[r2SCAN+SOC] Ba3CaO4 (Amm2), holes: Seebeck coefficient at 600 K (doping 1e+18 per cm³) = 750 μV/K, Seebeck coefficient at 600 K (doping 1e+19 per cm³) = 552 μV/K, Seebeck coefficient at 600 K (doping 1e+20 per cm³) = 357 μV/K, Seebeck coefficient at 600 K (doping 1e+21 per cm³) = 178 μV/K
[HSE06+SOC] F6 H6 O2 Zr1 (C2/c), holes (remark: The holes are so heavy that they may hop rather than move in bands, which the calculation assumes): Seebeck coefficient at 600 K (doping 1e+18 per cm³) = 872 μV/K, Seebeck coefficient at 600 K (doping 1e+19 per cm³) = 674 μV/K, Seebeck coefficient at 600 K (doping 1e+20 per cm³) = 475 μV/K, Seebeck coefficient at 600 K (doping 1e+21 per cm³) = 275 μV/K
[HSE06+SOC] Rb2Si2O5 (C2/c), holes (remark: The holes are so heavy that they may hop rather than move in bands, which the calculation assumes): Seebeck coefficient at 600 K (doping 1e+18 per cm³) = 762 μV/K, Seebeck coefficient at 600 K (doping 1e+19 per cm³) = 563 μV/K, Seebeck coefficient at 600 K (doping 1e+20 per cm³) = 365 μV/K, Seebeck coefficient at 600 K (doping 1e+21 per cm³) = 165 μV/K
[r2SCAN+SOC] Ba1 F1 S2 Y1 (P4/mmm), holes: Seebeck coefficient at 600 K (doping 1e+18 per cm³) = 580 μV/K, Seebeck coefficient at 600 K (doping 1e+19 per cm³) = 383 μV/K, Seebeck coefficient at 600 K (doping 1e+20 per cm³) = 203 μV/K, Seebeck coefficient at 600 K (doping 1e+21 per cm³) = 104 μV/K
[r2SCAN+SOC] O1 S3 Zn4 (P-43m), holes: Seebeck coefficient at 600 K (doping 1e+18 per cm³) = 726 μV/K, Seebeck coefficient at 600 K (doping 1e+19 per cm³) = 528 μV/K, Seebeck coefficient at 600 K (doping 1e+20 per cm³) = 333 μV/K, Seebeck coefficient at 600 K (doping 1e+21 per cm³) = 158 μV/K
[HSE06+SOC] Cu1 La1 O8 W2 (P-1), holes: Seebeck coefficient at 600 K (doping 1e+18 per cm³) = 742 μV/K, Seebeck coefficient at 600 K (doping 1e+19 per cm³) = 544 μV/K, Seebeck coefficient at 600 K (doping 1e+20 per cm³) = 346 μV/K, Seebeck coefficient at 600 K (doping 1e+21 per cm³) = 151 μV/K
[HSE06+SOC] tetragonal BiOBr, holes: Seebeck coefficient at 600 K (doping 1e+18 per cm³) = 764 μV/K, Seebeck coefficient at 600 K (doping 1e+19 per cm³) = 566 μV/K, Seebeck coefficient at 600 K (doping 1e+20 per cm³) = 369 μV/K, Seebeck coefficient at 600 K (doping 1e+21 per cm³) = 186 μV/K
[r2SCAN+SOC] luzonite-type InGa3P4, n-type conduction: Seebeck coefficient at 600 K (doping 1e+18 per cm³) = -442 μV/K, Seebeck coefficient at 600 K (doping 1e+19 per cm³) = -273 μV/K, Seebeck coefficient at 600 K (doping 1e+20 per cm³) = -182 μV/K, Seebeck coefficient at 600 K (doping 1e+21 per cm³) = -100 μV/K
[HSE06+SOC] Cd2 Cl1 P3 (C2/c), holes: Seebeck coefficient at 600 K (doping 1e+18 per cm³) = 583 μV/K, Seebeck coefficient at 600 K (doping 1e+19 per cm³) = 387 μV/K, Seebeck coefficient at 600 K (doping 1e+20 per cm³) = 204 μV/K, Seebeck coefficient at 600 K (doping 1e+21 per cm³) = 81 μV/K
[HSE06+SOC] Rb2 S2 (P-62m), holes: Seebeck coefficient at 600 K (doping 1e+18 per cm³) = 818 μV/K, Seebeck coefficient at 600 K (doping 1e+19 per cm³) = 620 μV/K, Seebeck coefficient at 600 K (doping 1e+20 per cm³) = 422 μV/K, Seebeck coefficient at 600 K (doping 1e+21 per cm³) = 228 μV/K
[r2SCAN+SOC] Ge2 N3 Na1 (Cmc21), n-type conduction: Seebeck coefficient at 600 K (doping 1e+18 per cm³) = -421 μV/K, Seebeck coefficient at 600 K (doping 1e+19 per cm³) = -230 μV/K, Seebeck coefficient at 600 K (doping 1e+20 per cm³) = -80 μV/K
[HSE06+SOC] Co1 P2 (P21/c), n-type conduction: Seebeck coefficient at 600 K (doping 1e+18 per cm³) = -722 μV/K, Seebeck coefficient at 600 K (doping 1e+19 per cm³) = -550 μV/K, Seebeck coefficient at 600 K (doping 1e+20 per cm³) = -353 μV/K, Seebeck coefficient at 600 K (doping 1e+21 per cm³) = -159 μV/K
[r2SCAN+SOC] Au1 F6 Sb1 (Fm-3m), holes (remark: The undoped crystal's own electrons and holes change the coefficient by 10 μV/K or more up to 10²⁰ per cm³ at 600 K and up to 10²⁰ at 900 K, and the second set's often at heavier doping and lower temperature too. Those values, of which some even have their sign reversed, hang on the gap, and on giving electrons and holes the same relaxation time. r2SCAN usually makes a gap too narrow. HSE06 gives these bands a gap of 1.70 eV): Seebeck coefficient at 600 K (doping 1e+18 per cm³) = -271 μV/K, Seebeck coefficient at 600 K (doping 1e+19 per cm³) = 44 μV/K, Seebeck coefficient at 600 K (doping 1e+20 per cm³) = 420 μV/K, Seebeck coefficient at 600 K (doping 1e+21 per cm³) = 234 μV/K
[HSE06+SOC] gamma-Li2BeSiO4, n-type conduction: Seebeck coefficient at 600 K (doping 1e+18 per cm³) = -511 μV/K, Seebeck coefficient at 600 K (doping 1e+19 per cm³) = -315 μV/K, Seebeck coefficient at 600 K (doping 1e+20 per cm³) = -137 μV/K
[HSE06+SOC] Ga1 In7 P8 (F-43m), holes: Seebeck coefficient at 600 K (doping 1e+18 per cm³) = 622 μV/K, Seebeck coefficient at 600 K (doping 1e+19 per cm³) = 424 μV/K, Seebeck coefficient at 600 K (doping 1e+20 per cm³) = 236 μV/K, Seebeck coefficient at 600 K (doping 1e+21 per cm³) = 86 μV/K
[r2SCAN+SOC] CuScTe2 (R3m), holes (remark: The undoped crystal's own electrons and holes change the coefficient by 10 μV/K or more up to 10¹⁹ per cm³ at 300 K, up to 10²⁰ at 600 K and up to 10²⁰ at 900 K, and the second set's often at heavier doping and lower temperature too. Those values, of which some even have their sign reversed, hang on the overlap, and on giving electrons and holes the same relaxation time. r2SCAN can close a real gap. HSE06 gives these bands a gap of 0.40 eV): Seebeck coefficient at 600 K (doping 1e+18 per cm³) = -7 μV/K, Seebeck coefficient at 600 K (doping 1e+19 per cm³) = 6 μV/K, Seebeck coefficient at 600 K (doping 1e+20 per cm³) = 81 μV/K